{"compound": "CaAl2Si2", "space_group": "P6_3/mmc, No. 194", "system": "neutral vacancy on the calcium sublattice, supercell size: 30 atoms, reference: pure elements", "method": "r2SCAN", "formation energy E_f [eV]": 3.21}
{"compound": "GaAl3N2As2", "space_group": "P3m1, No. 156", "system": "neutral arsenic on the gallium site, supercell size: 32 atoms, reference: pure elements", "method": "PBEsol", "formation energy E_f [eV]": 2.16}